First-principles data

Compound & Symmetry & Case & Method & Remark & Result \\
\hline
Rh5Ti6V & Cmmm, no. 65 & (010) slab, slab thickness = 19.3 Å & HSE06 & - & work function 4.45 eV \\
tetragonal bismuthyl bromide & P4/nmm, no. 129 & two-dimensional (2D) nanosheet, 2 monolayers & r2SCAN+D3(BJ) & - & electron affinity 4.78 eV \\
Co6Ti7 & R-3m, no. 166 & V_{Ti} (q = 0) (6-fold site), simulation box of 52 atoms & BEEF-vdW & - & density of states within about 0.4 eV of the Fermi level 1.147 states/eV per atom \\
TaV5W6 & Immm, no. 71 & (001) slab, slab thickness = 13.0 Å & r2SCAN+SOC & doubtful: it includes the strain energy of another functional's geometry & surface energy 3.20 J/m2 \\